1. TaPt2Zn2 [Cmmm]: r²SCAN 5d orbital population per Ta atom (occupied states) 4.1, centre of gravity of the occupied Ta 5d states with respect to the Fermi energy -3.19 eV, 5d orbital population per Pt atom (occupied states) 9.0, centre of gravity of the occupied Pt 5d states with respect to the Fermi energy -4.15 eV, 3d orbital population per Zn atom (occupied states) 10, centre of gravity of the occupied Zn 3d states with respect to the Fermi energy -8.05 eV
2. TiGeO4 [P21/c]: r²SCAN elastic constant C11 399 GPa, elastic constant C12 193 GPa, elastic constant C13 157 GPa, elastic constant C22 320 GPa, elastic constant C23 178 GPa, elastic constant C33 461 GPa